Calculations on a surface Mo atom (bonded to O and 10 Mo, and to Cl of the adsorbate; 1.1 Å below the adsorbate-free surface's top heavy atom; one of 2 alike) beside reacted SiCl4 (split into Cl3Si (on O) and Cl (on Mo)) on Mo(110), with half a layer of O in threefold hollows (2×1) (coverage 0.89 per nm²) with r²SCAN on r²SCAN+rVV10 geometries (remark: other products may be lower) yield a Mo Bader charge (ground state) of 0.49 e and a Bader charge on Mo in the core-hole state, including the charge of the hole of 0.05 e.
Calculations on lone molybdenum adatom on suspended monolayer graphene with a subnanometre one-ring pore (six C atoms removed) whose 6 edge atoms are each capped by one fluorine atom (where it lands) with r²SCAN+rVV10 yield a Bader charge on the Mo atom of 0.76 e, a local magnetic moment on the Mo atom from Hirshfeld partitioning of 3.83 μB, a net magnetic moment (spin) of 4 μB and a nearest-neighbour Mo–C distance of 2.05 Å.
Calculations on borosilicate glass (4 B : 15 Si) with a single Mo interstitial (charge +1, mean over cells) with r²SCAN (remark: the glass is a bond-switching model) yield a Bader charge of Mo in the initial-state minimum before the hop of 0.88 e, a N↑ − N↓ in the initial state of migration of 5 μB, a dNN(Mo) in the initial state of migration of 2.22 Å and a host strain energy at the start of the migration path of 0.46 eV.
With r²SCAN, we obtain for cleavage along a (111) plane doped with Mo at Al sites in Al (Fm-3m, #225) (3.63 Mo per nm² or 1 per 4 primitive cells of the plane, neutral cell, cut between atomic planes 2.30 Å apart, with Mo on the relaxed surface after cleaving) a Bader charge on Mo of -1.59 e, a shortest Mo-Al interatomic distance of 2.638 Å and a height h_Mo above the highest host surface atom of -0.27 Å.
Calculations on Mo in an interstitial position in HfN (Fm-3m, #225) with r²SCAN yield a Bader charge on Mo of 0.22 e, a μ(Mo) of 0.0 μB, a relaxation volume of 26.3 Å³, a shortest Mo-N interatomic distance of 2.05 Å and a shortest Mo-Hf interatomic distance of 2.23 Å.
Calculations on a Mo atom (in ClMoO2; bonded to 2 O and Cl, and to 2 O of the surface) of the adsorbed product of the step O-H* + MoO2Cl2 → O-MoO2Cl* + HCl on hydroxylated wurtzite ZnO(0001), with 5.6 bridging OH per nm² (coverage 0.92 per nm²) with r²SCAN on r²SCAN+rVV10 geometries (remark: the slab has an unscreened polarization field; the product may have lower forms) yield a Mo Bader charge (ground state) of 2.64 e.
Calculations on a Mo atom (in ClMoO2; bonded to 2 O and Cl, and to Ge of the surface) of reacted MoO2Cl2 (split into ClMoO2 (on Ge and Si) and Cl (on Si)) on uncovered (100) face of Si0.5Ge0.5, reconstructed into asymmetric dimers with primitive (2×2) periodicity (coverage 0.82 per nm²) with r²SCAN on r²SCAN+rVV10 geometries (remark: one random arrangement of the alloy; other products may be lower) yield a Mo Bader charge (ground state) of 1.82 e.
With r²SCAN, we obtain for a Mo atom (bonded to 1 O at 2.01 Å and 10 Mo at 2.62 to 3.25 Å; in the electrode's outer plane) in a stack of Mo(110)/a-Al2O3/Mo(110) (+6.2 O/nm²) (remark: one small model of the interface; the stack has a lower, rebuilt form) a Mo Bader charge (ground state) of 0.33 e.
Calculations on a Mo atom (bonded to 1 O at 2.31 Å, 10 Mo at 2.56 to 3.30 Å and 1 Si at 2.80 Å; 3.9 Å from the defect's centre; 0.3 Å outside the electrode's outer plane) at Cl on O's site (2.0 Å into the amorphous SiO2 from the electrode's outer plane) in a stack of Mo(110)/a-SiO2/Mo(110) (+1.8 O/nm²) with r²SCAN (remark: one small model of the interface; the stack has a lower, rebuilt form; includes a wider rearrangement of the stack; atoms move off their sites) yield a Mo Bader charge (ground state) of 0.28 e.
Calculations on Mo_i in amorphous HfSiO4 (charge +3, mean over cells' lowest sites) with r²SCAN (remark: a learned potential made the glass) yield a Bader charge on the Mo atom of 1.92 e and a net magnetic moment (spin) of 3 μB.
Calculations on a Mo atom (in C8H19MoN2O; bonded to 2 N and O, and to O of the surface) of the adsorbed product of the step O-Mo(NtBu)2(NMe2)* + H2O → O-Mo(NtBu)2(OH)* + HNMe2 (earlier: Mo(NtBu)2(NMe2)2 binds at O-H and loses NMe2 as HNMe2) on (101) surface of α-cristobalite SiO2 with a single-silanol density of 4.9 nm⁻² (coverage 0.61 per nm²) with r²SCAN on r²SCAN+rVV10 geometries (remark: the product may have lower forms) yield a Mo Bader charge (ground state) of 2.37 e, a Bader charge on Mo in the core-hole state, including the charge of the hole of 2.07 e and an increase in the adsorbate's Bader electron population with the core hole (an overestimate of the charge transfer) of 0.25.
Calculations on a Mo atom (in Cl4Mo; bonded to 4 Cl, and to O of the surface) of the adsorbed product of the step O-H* + MoCl5 → O-MoCl4* + HCl on hydroxylated (0001) surface of α-Al2O3 with a bridging OH density of 15.3 nm⁻² (coverage 0.73 per nm²) with r²SCAN on r²SCAN+rVV10 geometries (remark: the product may have lower forms) yield a Mo Bader charge (ground state) of 2.18 e and a ground-state local spin moment of Mo of 0.85 μB.
With r²SCAN, we obtain for Mo_i in amorphous GeO2 (charge +1, mean over cells) (remark: a learned potential made the glass; charge or spin leaves the guest in some cells) a Q_Bader(Mo) at the saddle point of the migration path of 2.21 e, a transition-state total magnetic moment for migration of 1 μB, a Mo nearest-neighbor distance at the top of the migration barrier of 1.67 Å and a distortion energy of the amorphous matrix at the saddle point for migration of 12.95 eV.
With r²SCAN, we obtain for Mo_i in amorphous TaN (relaxed from the largest voids, mean over sites) (remark: a learned potential made the glass) an atoms-in-molecules (AIM) charge on Mo at the saddle of the easiest diffusion jump of 0.67 e, a volume assigned to molybdenum by Bader partitioning at the transition state of the lowest-activation-energy hop of 15.1 Å³, a magnetic moment of Mo at the saddle point of the lowest-barrier hop of 0.1 μB and a nearest-neighbour distance of Mo at the saddle point of the lowest-barrier hop of 2.05 Å.
With r²SCAN, we obtain for C at the S position neighboring C at the S position in 2H-MoS2 (2H polytype, at the measured lattice, charge 0, atom: Mo with 2 C at 2.02 to 2.03 Å and 4 S at 2.40 Å, 2.0 Å from the defect) a net Bader charge on Mo in the ground state of 1.39 e and a change in Mo Bader charge relative to the perfect crystal of 0.13 e.
Calculations on a Mo atom (bonded to 5 Cl, and to 4 Co of the surface) of intact adsorbed MoCl5 on uncovered (0001) face of cobalt (coverage 1.19 per nm²) with r²SCAN on r²SCAN+rVV10 geometries (remark: at best metastable, as a reacted form is lower) yield a Mo Bader charge (ground state) of 1.42 e and a ground-state local spin moment of Mo of -2.04 μB.
With r²SCAN+rVV10, we obtain for one Mo atom on defect-free freestanding single-layer InSe (where it lands) a Bader charge on the Mo atom of 0.54 e, a local magnetic moment on the Mo atom from Hirshfeld partitioning of 4.65 μB, a net magnetic moment (spin) of 6 μB and a nearest-neighbour Mo–Se distance of 2.79 Å.
With r²SCAN, we obtain for Mo_i in amorphous TaB2 (relaxed from the largest voids, mean over sites) (remark: a learned potential made the glass) an atoms-in-molecules (AIM) charge on Mo at the saddle of the easiest diffusion jump of 0.51 e, a volume assigned to molybdenum by Bader partitioning at the transition state of the lowest-activation-energy hop of 13.6 Å³, a magnetic moment of Mo at the saddle point of the lowest-barrier hop of 0.0 μB and a nearest-neighbour distance of Mo at the saddle point of the lowest-barrier hop of 2.09 Å.